DFT results

HSE06 predicts that Cs2SiBrCl5 (I4mm) has a calculated band gap of 4.0 eV.
HSE06 predicts that In8IrO8 (Fm-3m) has a calculated band gap of 0.0 eV.
HSE06 predicts that K2SeCl4 (I4/mmm) has a calculated band gap of 3.3 eV.
HSE06 predicts that diholmium trisulfide (Ho2S3) (Pnma) (remark: 4f levels left out) has a calculated band gap of 1.4 eV. When Ho2S3 (monoclinic, P21/m) is measured, the band gap is 2.58 eV.
HSE06 gives Ba2LaOsO6 (C2/m) a calculated band gap of 2.1 eV.
r2SCAN+U gives Mg2InMoO6 (P1) a calculated band gap of 1.3 eV.
r2SCAN gives Ta2Ru5P (Pbam) a calculated band gap of 0.0 eV.
HSE06 predicts that CsInP (C2/m) has a calculated band gap of 1.1 eV.
r2SCAN predicts that Ni7AlP2 (I4/mmm) has a calculated band gap of 0.0 eV.
r2SCAN+rVV10 gives KNa2GdBr6 (R3) a calculated band gap of 3.6 eV.
r2SCAN+U predicts that Li3TiF6 (C2/c) has a calculated band gap of 2.1 eV.
HSE06 predicts that Rb2OsBr4Cl2 (C2/m) has a calculated band gap of 1.6 eV.
HSE06 predicts that Tl2MnBr3Cl (Immm) has a calculated band gap of 4.1 eV.
r2SCAN gives Ca2RuGa2 (Immm) a calculated band gap of 0.0 eV.
HSE06 gives Li2Co3O6 (Cc) a calculated band gap of 2.7 eV.
r2SCAN+rVV10 gives Ba4RhCu2Zn (P-6m2) a calculated band gap of 0.0 eV.
HSE06 predicts that AgCd2GaSe4 (Pm) has a calculated band gap of 0.0 eV. Experimentally, AgCd2GaSe4 (phase not stated) has a band gap of 1.74 eV (77 K, approximate value).
r2SCAN predicts that Hf3CuC (Cmcm) has a calculated band gap of 0.0 eV.
HSE06 gives C13H12N4O (P21) a calculated band gap of 4.5 eV.
HSE06 gives EuZrP2 (R-3m) a calculated band gap of 0.0 eV.
HSE06 gives N2S4O2 (P-1) a calculated band gap of 2.9 eV.
HSE06 predicts that ErSb2O4Cl (P4/mmm) (remark: 4f levels left out) has a calculated band gap of 1.8 eV.
HSE06 predicts that Li3Pa2US6 (C2/m) has a calculated band gap of 0.0 eV.
r2SCAN gives Ta6Mo5Sn (Immm) a calculated band gap of 0.0 eV.